r²SCAN+rVV10 run on MgZnSe2 in P-4m2, B on Zn's site, an ordered alloy finished: QTAIM charge of the B atom with the defect in the +1 charge state = 0.83 e, QTAIM charge of the B atom with the defect in the -1 charge state = -0.04 e
RPBE//r²SCAN+rVV10 run on InF3(01-12) surface, ligand transfer F* + AlCl2(CH3) → Cl* + AlFCl(CH3), which hands Cl to a top In atom (originally bonded to 6 F), 1.17 nm² supercell (remark: not checked against measurements; the path is probably at a poor site) finished: energy change of reaction, separated reactants to products after desorption = -0.44 eV, reaction energy from the separated reactants to the adsorbed products, before desorption = -0.69 eV, energy of the desorbed gaseous product relative to its adsorbed state = 0.25 eV
PBE0-D3(BJ)//ωB97X-D3(BJ) run on bimolecular oxidative-addition reaction between RhH(CO)3(g) and Si2H6(g) producing RhH(SiH3)2(CO)3(g) (remark: the same calculation in ωB97M-V missed its lab check on activation energies) finished: enthalpy of the singlet transition state relative to the separated reactants at 298 K = 11.8 kJ mol⁻¹
r²SCAN on r²SCAN+rVV10 geometries run on a free-standing (100) film of 8 cation layers cut from tetragonal (P42/nmc) Hf0.5Zr0.5O2, indexed on a 3.6 × 3.6 × 5.2 Å cell, Hf and Zr in alternate planes, with 1 × (3 O replaced by 2 N) on each face per 37 Å² cell (remark: not checked against measurements; the bare film is only metastable; it may have no barrier to the lower form; only metastable) finished: reaction energy ΔE of the bare slab with NH3, giving off H2O, per 3 O removed and 2 N incorporated (ΔE < 0 favourable) = 4.423 eV
HSE06 ΔSCF on r²SCAN+rVV10 geometries run on uncovered (100) face of Si0.5Ge0.5, reconstructed into asymmetric dimers with primitive (2×2) periodicity, Si atom (bonded to 3 H and N; one of 3 alike) of intact adsorbed trisilylamine, surface coverage 0.82 nm⁻² (remark: its lab check passed, but had no case like this; one random arrangement of the alloy; at best metastable, as a reacted form is lower) finished: Si 2p3/2 core-level binding energy (CLBE, from the surface's pre-adsorption vacuum level, aligned to one measured peak) = 106.65 eV, binding energy offset of the silicon 2p3/2 photoemission peak from the substrate's own peak = 2.42 eV
B3LYP-D4/C-PCM with 12 explicit outer waters run on Rh(C6H5N3)(OH)(H2O)4²⁺ (aq), octahedral, singlet, ligand bound by 1 ring N, protonated at ring N; ligand, in any protonation state: benzotriazole finished: average distance between Rh and the coordinating ring N of the ligand = 2.012 Å, mean Rh–O(hydroxo) distance = 2.010 Å, Rh–water bond distance (avg.) = 2.074 Å, number of hydrogen bonds donated to outer-sphere water molecules = 9, number of hydrogen bonds accepted from outer-sphere water molecules = 4
HSE06 hybrid DFT run on interstitial H near the interface of orthorhombic Hf0.5Zr0.5O2(100) on amorphous SiO2, 6.2 Å into the orthorhombic Hf0.5Zr0.5O2 from interface 2, bonded to 1 O at charge +1, bonded to 1 Hf + 1 Zr at charge -1, Fermi level at the VBM of orthorhombic Hf0.5Zr0.5O2, against H2 molecules (remark: one site in one model; the H stays a proton, with its electrons on the stack's own atoms; not checked against measurements) finished: E_form(q = 0) = 2.52 eV
r²SCAN+rVV10 run on hydroxylated (101) face of α-cristobalite SiO2 with 4.9 OH nm⁻² present as single silanols, loss peak (mostly the symmetric C-H stretch of CH3 bonded to Si) in the infrared difference spectrum (after less before, reacting groups only, field normal to the surface, 20 cm-1 line width) of the step O-SiMe3* + WF6 → O-WF5* + SiMe3F (earlier: SiMe3(NMe2) binds at O-H and loses NMe2 as HNMe2), 1.6 nm² surface cell (remark: not checked against measurements; the product may have lower forms) finished: IIR lost per cell (one line of equal height) = 2.1 km/mol
HSE06 hybrid DFT run on wurtzite GaN in P63mc, B on Ga's site next to Zn on Ga's site, charge 0, spin 1/2, about C1 symmetry finished: total spin-up minus spin-down population of the B atoms = 0.00 electrons, total spin-up minus spin-down population of the Ga atoms = -0.01 electrons, total spin-up minus spin-down population of the N atoms = 1.01 electrons, total spin-up minus spin-down population of the Zn atoms = 0.00 electrons
HSE06 on r²SCAN geometries run on amorphous InGaZnO4 (cooled at 270 K/ps), Ga atom (neighbours O at 1.86, 1.87, 1.88 and 1.89 Å; nearest metal Ga at 3.10 Å; 4.35 Å from the defect) at an O vacancy with one H 3.7 Å away (charge 0; as H on metal; the missing O was bonded to 2 In and 1 Ga; the metals nearest to the vacant site are In at 2.0 Å, Zn at 2.2 Å, Zn at 2.6 Å, Zn at 2.7 Å and Ga at 2.9 Å) (remark: not checked against measurements; a learned potential made the glass; it may ionize in a larger cell; this method's Ga and In couplings were 30 to 70% too small in two measured radicals; the isotropic part lacks core polarization) finished: isotropic average Tr(A)/3 of the ⁶⁹Ga hyperfine tensor = 43.9 MHz, principal ⁶⁹Ga hyperfine coupling constant of smallest magnitude = 42.5 MHz, ⁶⁹Ga hyperfine tensor eigenvalue of second-largest magnitude = 42.8 MHz, ⁶⁹Ga hyperfine tensor eigenvalue of greatest magnitude = 46.2 MHz
r²SCAN+rVV10 run on OH-terminated m-HfO2(-111) (terminal OH: 2.3 nm⁻², bridging OH: 2.3 nm⁻²), O atom (bonded to C and Hf; one of 2 alike) of intact adsorbed Hf(OtBu)4, surface coverage 0.57 nm⁻² finished: O-C bond distance = 1.42 Å, O-Hf bond distance = 1.93 Å, height above the topmost non-hydrogen atom of the adsorbate-free surface = 1.9 Å
GGA-PBEsol run on interstitial B at the coincidence interface of tetragonal MoSi2(110) with O-terminated α-quartz SiO2(0001), A = 1.59 nm² per solute, coincidence lattice of 9:7 surface meshes, azimuthal rotation 19°, SiO2 strained by 4.4% and 4% (remark: the same calculation in r2SCAN missed its lab check; an idealized interface, with no sites tried inside the SiO2; the partner has distorted; the conductor would break within itself first; the fracture surfaces are metastable; the bare oxygen-rich face may have a lower form) finished: solute-induced change in the work of separation per solute atom in the Rice-Wang model, solute on the MoSi2 side after fracture (negative = embrittling) = -0.38 eV